Calculated properties

| Compound | Symmetry | System | Theory | Remark | Result |
|---|---|---|---|---|---|
| Ta | Im-3m | under a constant hydrostatic pressure of 8 GPa, in shear on (112) along [-1-11], other stresses relaxed, stress and strain counted from the hydrostatic state | DFT-r2SCAN | past the first instability in r2SCAN | Ta–Ta distance for the most elongated Ta–Ta neighbor pair under 17.5% shear strain 3.557 Å; Ta–Ta distance for the most elongated Ta–Ta neighbor pair under 19.5% shear strain 3.592 Å; Ta–Ta distance for the most elongated Ta–Ta neighbor pair under 21% shear strain 3.620 Å; Ta–Ta distance for the most elongated Ta–Ta neighbor pair under 22.8% shear strain 3.652 Å; Ta–Ta distance for the most elongated Ta–Ta neighbor pair under 24.5% shear strain 3.685 Å |
| wurtzite GaN doped with 16.7% Sc on the cation sites | - | (0001) film, -1% biaxial strain, Ga<sub>40</sub>Sc<sub>8</sub>N<sub>48</sub> SQS cell, homogeneous polarization switching via the h-BN-like structure | r2SCAN+rVV10 | - | ferroelectric polarization P<sub>s</sub> along c, half of the total reversal 2P_s 130.6 μC/cm²; mean anion displacement relative to the cations 1.287 Å; path-averaged Z* per anion -2.95 e |